DFT results

r2SCAN+rVV10 predicts that an Ir atom (bonded to 6 O) of intact adsorbed Ir(acac)3 on bare Ir(111) slab (coverage 0.63 per nm²) has a shortest bond length Ir-O of 2.00 Å, a longest bond length Ir-O of 2.08 Å and a height above the adsorbate-free surface's top heavy atom of 3.1 Å.